DFT results

Q: What does r²SCAN give for ZnTe (F-43m) with As on 1.56% of the Te sites (2.8×10²⁰ cm⁻³) (periodic array of neutral dopants, at the undoped r2SCAN+rVV10 lattice, no spin-orbit coupling) (remark: not checked against measurements)?
A: The distance of E_F below the VB edge (undoped host, equal number of holes, jellium countercharge) is 0.102 eV.